Calculated properties

formula & symmetry & functional & result \\
\hline
YCuI$_4$ & P4/nbm & DD-r²SCANH with spin-orbit coupling & excess of the least direct gap over the band gap by DD-r2SCANH 0.00 eV \\
Sc$_3$CoGa$_2$ & P4/mmm & r2SCAN & bulk modulus 90 GPa \\
(11-1) Ag$_2$Ga$_2$SeS$_3$ surface & C2 & r2SCAN & surface energy 0.43 J/m² \\
niobium stannide & P4/mmm & r2SCAN & magnetic moment 0.00 μB per atom \\